Crystal	System	Functional	Remark	Result
CH3OH adsorbed on Ir(111) precovered with 1.9 acac per nm²	1.61 nm² cell, acac: acetylacetonate	RPBE//rev-vdW-DF2	the same calculation in rev-vdW-DF2 missed its lab check on clean surfaces	ΔE_ads (negative for stable adsorption) 0.10 eV
InMe3 adsorbed on α-quartz SiO2(10-10) with 7.6 vicinal silanols per nm²	coverage 0.76 per nm², intact	r²SCAN+rVV10	this method missed its lab check	binding energy to the surface (negative if bound) -0.80 eV
GaMe3 adsorbed on GaN(10-10), with one OH on each top Ga and one H on each top N	adsorbed as the whole molecule, 1.01 per square nanometre	HSE06-D3//r²SCAN+rVV10	not checked against measurements	binding energy to the surface (negative if bound) -1.04 eV
SiMe3(NMe2) adsorbed on β-Si3N4(0001) with 6.0 Si-H and 6.0 NH per nm²	adsorbed as the whole molecule, 0.67 per square nanometre	HSE06-D3//r²SCAN+rVV10	not checked against measurements	binding energy to the surface (negative if bound) -0.69 eV
TiF4 on the CH3CH(CH2)CH3-modified Al3Ti(110) slab (aluminum termination, initial CH3CH(CH2)CH3 surface density 3.6 per nm²)	supercell area of 1.4 nm²	optB88-vdW//rev-vdW-DF2	the same calculation in rev-vdW-DF2 missed its lab check on clean surfaces	ΔE_ads (negative for stable adsorption) -1.64 eV; shift in adsorption energy vs. the clean surface (positive if weaker) 0.84 eV
atomic Cl on RhSi(011) (MnP prototype, axes b < a < c, Si-terminated) precovered with 20.2 Rh per square nanometre	supercell area of 1.58 nm²	r²SCAN+rVV10//rev-vdW-DF2	the same calculation in rev-vdW-DF2 missed its lab check on clean surfaces	ΔE_ads (negative for stable adsorption) -4.09 eV; shift in adsorption energy vs. the clean surface (positive if weaker) -0.36 eV
RuCp2 adsorbed on Al-terminated RuAl(100) precovered with 6.2 CH3 per nm²	supercell area of 1.61 nm²	optB88-vdW//rev-vdW-DF2	the same calculation in rev-vdW-DF2 missed its lab check on clean surfaces	ΔE_ads (negative for stable adsorption) -0.82 eV; shift in adsorption energy vs. the clean surface (positive if weaker) -0.19 eV
O2 adsorbed on the Ru(10-15) surface with 1.8 preadsorbed Cp ligands per nm²	supercell area of 1.69 nm²	RPBE//rev-vdW-DF2	the same calculation in rev-vdW-DF2 missed its lab check on clean surfaces; the program warned about an electronic state; an adsorbed state may be short-lived; only a state on top of the layer, and a chemisorbed one may have been missed; it may split as it lands	ΔE_ads (negative for stable adsorption) -0.02 eV